Computed values

According to rev-vdW-DF2, Re2C in P63/mmc has a net magnetic moment of 0.00 μB/atom.

At the an optimally tuned hybrid (PBE-based) level, 3R-AlCuO2 shows a tuned share of exact exchange at short range of 26.0 % and a spread of the Wannier function that it's tuned on of 0.91 Å².

At the r2SCAN+rVV10, from the optical spectrum level, Cu2YSi2 in I4/mmm shows a plasma energy of the free electrons of 5.04 eV.

According to DFT (r2SCAN), Bi2Fe in I4/mcm has a shear modulus of 19 GPa and a Young's modulus of 52 GPa.

At the DFT-PBEsol level, BiSnIn in I41md shows a formation energy of 0.10 eV/atom.

According to DFT (r2SCAN), CoZr4N2 in Cmcm has a formation energy of -1.25 eV/atom.

At the r2SCAN+rVV10, Reuss's bound at 300 K level, monoclinic NbTe2 shows a Reuss bulk modulus at 300 K by r2SCAN of 32.2 GPa.

According to DFT (r2SCAN), NiAs-type TiAs has a density of 5.78 g/cm³, an energy above competing phases of 7 meV/atom, a cohesive energy of 4.83 eV/atom and a states at Fermi level of 0.80 per eV per atom.

At the r2SCAN+rVV10 level, KAuS2O8 in C2/c shows a bulk modulus of 33 GPa.

At the HSEsol level, Nb4Ba5O15 in P-3m1 shows a formation energy of -3.12 eV/atom.

According to DFT (r2SCAN), Ir3Ba4O10 in P21/c has a bulk modulus of 111 GPa.

At the DD-r2SCANH with spin-orbit coupling level, K3SbSe4 in R3c shows a calculated band gap of 3.09 eV.